First-principles data

When In on Hf's site next to Zr on Hf's site in monoclinic HfO2 (P21/c) (charge +1, spin 1, about C1 symmetry, nucleus: O with 2 Hf at 2.07 to 2.10 Å and 1 In at 2.08 Å, 2.77 Å from the atom with the most spin) is calculated with r2SCAN on HSE06 geometries (remark: in a test radical the isotropic part was over 25% off the all-electron value), the ¹⁷O Fermi contact term is -8.84 MHz and the anisotropic part b of the ¹⁷O hyperfine interaction (A∥ = a_iso + 2b) is 4.22 MHz.
We ran PBEsol on HSE06 geometries on the Zr_Al–Zr_Al center in corundum (alumina) (charge -1, spin 1/2, about Ci symmetry, nucleus: O with 3 Al at 1.82 to 2.11 Å and 1 Zr at 2.15 Å, 2.15 Å from the atom with the most spin, mean of 2 alike) and found that its ¹⁷O Fermi contact term is -1.21 MHz, its anisotropic part b of the ¹⁷O hyperfine interaction (A∥ = a_iso + 2b) is -3.90 MHz, its ¹⁷O quadrupolar coupling constant C_Q is 2.67 MHz and its Voronoi spin population of the atom is 0.045 electrons.
We ran DD-PBE0 on HSE06 geometries on C on O's site next to Mg on Zr's site in monoclinic ZrO2 (P21/c) (charge 0, spin 1, on the O site with 3 Zr at a mean 2.09 Å, about C1 symmetry, nucleus: O with 3 Zr at 2.03 to 2.13 Å, 2.76 Å from the atom with the most spin) and found that its ¹⁷O Fermi contact term is -7.08 MHz, its anisotropic part b of the ¹⁷O hyperfine interaction (A∥ = a_iso + 2b) is -2.71 MHz and its Voronoi spin population of the atom is 0.038 electrons.